r²SCAN gives Ti2FeIr2PdAl2 [P-4m2] (+1% biaxial strain in the (001) plane) a density of states within about 0.2 eV of the Fermi energy of 0.430 states/eV per atom, a spin polarization near EF of 25.65 %, a largest on-site spin moment of 1.672 μ_B, a strain energy per atom of 1.088 meV atom⁻¹ and a mean in-plane stress σ∥ (positive = tensile) of 0.805 GPa.
BEEF-vdW gives BaPdNiSi [R3m] a density of states within about 0.2 eV of the Fermi energy of 0.681 states/eV per atom and a mean magnitude of the group velocity on the Fermi surface of 4.824 10⁵ m/s.
PBEsol+SOC gives Ba2IrZnO6 [Fm-3m] (at 12 GPa) (remark: not the ground state) a density of states within about 0.2 eV of the Fermi energy of 0.625 states/eV per atom and a largest on-site spin moment of 0.000 μ_B.
WC gives BNi2 [I4/mcm] ((001) in-plane biaxial strain of +1%) a density of states within about 0.2 eV of the Fermi energy of 0.637 states/eV per atom.
r²SCAN gives CHf4O3 [P4/mmm] a density of states within about 0.2 eV of the Fermi energy of 0.394 states/eV per atom.
WC predicts that BP [P-6m2] has a density of states within about 0.2 eV of the Fermi energy of 0.309 states/eV per atom, a mean magnitude of the group velocity on the Fermi surface of 14.22 10⁵ m/s and a relative energy vs. the sphalerite-type polymorph of 1206 meV atom⁻¹.
HSE06 gives CoGeNiSi [Pmc2_1] (keeping the PdNiGeSi lattice) a density of states within about 0.2 eV of the Fermi energy of 0.261 states/eV per atom.
MS-PBEl gives alpha-Ti (uniaxial strain ε = -1% along [0001]) a density of states within about 0.2 eV of the Fermi energy of 0.964 states/eV per atom, a mean magnitude of the group velocity on the Fermi surface of 3.083 10⁵ m/s, a strain energy per atom of 1.019 meV atom⁻¹ and a uniaxial normal stress (compression negative) of -1.467 GPa.
vdW-DF3-opt2 predicts that Al5PdY [P4/mmm] has a density of states within about 0.2 eV of the Fermi energy of 0.317 states/eV per atom.
BLYP gives CoFe2Pt5 [I4/mmm] a density of states within about 0.2 eV of the Fermi energy of 0.885 states/eV per atom, a spin polarization near EF of -42.35 % and a largest on-site spin moment of 3.046 μ_B.
PBEsol predicts that Ba5In [P4/mmm] ((100) in-plane biaxial strain of +2.4%) has a density of states within about 0.2 eV of the Fermi energy of 1.500 states/eV per atom, a strain energy per atom of 4.517 meV atom⁻¹ and a mean in-plane stress σ∥ (positive = tensile) of 0.584 GPa.
OFR2 predicts that LaCo2GeP [I4mm] has a density of states within about 0.2 eV of the Fermi energy of 0.579 states/eV per atom, a spin polarization near EF of 10.66 % and a largest on-site spin moment of 0.739 μ_B.
HSE06 gives B2V [R-3m] (uniaxially strained by +1.6% along [0001], zero transverse strain) a density of states within about 0.2 eV of the Fermi energy of 0.142 states/eV per atom, a strain energy per atom of 4.079 meV atom⁻¹ and a uniaxial normal stress (compression negative) of 9.883 GPa.
r²SCAN gives AlBGa4Ir4 [C2/m] a density of states within about 0.2 eV of the Fermi energy of 0.272 states/eV per atom.
HSE06 gives IrV8 [I4/mmm] a density of states within about 0.2 eV of the Fermi energy of 0.809 states/eV per atom.
optB88-vdW predicts that B4HfNi4Zr [Cmmm] (+1.2% [001]/[010] shear strain) has a density of states within about 0.2 eV of the Fermi energy of 0.552 states/eV per atom.
r²SCAN predicts that AlIn2MgSr2 [Cm] (uniaxially strained by +2.25% along [010], zero transverse strain) has a density of states within about 0.2 eV of the Fermi energy of 0.387 states/eV per atom, a strain energy per atom of 3.678 meV atom⁻¹ and a uniaxial normal stress (compression negative) of 1.716 GPa.
LDA (VWN) predicts that NiPZr [P6_3/mmc] has a density of states within about 0.2 eV of the Fermi energy of 0.581 states/eV per atom.
LDA (VWN) predicts that Hf2PdPt [Cmmm] (keeping the Ti2PtPd lattice) has a density of states within about 0.2 eV of the Fermi energy of 0.705 states/eV per atom and a mean magnitude of the group velocity on the Fermi surface of 5.985 10⁵ m/s.
PBEsol gives BaBiMoO6 [P312] a density of states within about 0.2 eV of the Fermi energy of 0.322 states/eV per atom, a polycrystalline shear modulus in the Voigt-Reuss-Hill approximation of 23.90 GPa, a Hill Young's modulus EH of 64.71 GPa, a second-order elastic constant C11 of 156.2 GPa, a second-order elastic constant C12 of 110.2 GPa and a second-order elastic constant C13 of 39.88 GPa.
PBEsol gives TaVCo6 [Cmmm] a density of states within about 0.2 eV of the Fermi energy of 1.109 states/eV per atom, a spin polarization near EF of -31.04 %, a polycrystalline shear modulus in the Voigt-Reuss-Hill approximation of 115.0 GPa, a Hill Young's modulus EH of 297.2 GPa, a largest on-site spin moment of 0.978 μ_B and a Poisson's ratio (Voigt–Reuss–Hill average) of 0.291.
PBEsol predicts that MoSi2Ti3 [Fmm2] (uniaxial strain ε = -1% along [010]) has a density of states within about 0.2 eV of the Fermi energy of 0.753 states/eV per atom, a strain energy per atom of 1.348 meV atom⁻¹ and a uniaxial normal stress (compression negative) of -2.975 GPa.
r2SCAN+rVV10 predicts that Fe4HfPd [F-43m] (+6.75% [110]/[001] shear strain) has a density of states within about 0.2 eV of the Fermi energy of 0.691 states/eV per atom, a spin polarization near EF of -63.20 %, a largest on-site spin moment of 2.680 μ_B, a strain energy per atom of 18.55 meV atom⁻¹ and a σ_shear of 6.578 GPa.
r²SCAN gives RhAsO4 [Cmmm] (on the lattice of RhSbO4) a density of states within about 0.2 eV of the Fermi energy of 0.221 states/eV per atom, a direction-averaged Drude plasma frequency of 1.506 eV and an orientationally averaged ρλ figure of merit of 54.78 10⁻¹⁶ Ω m².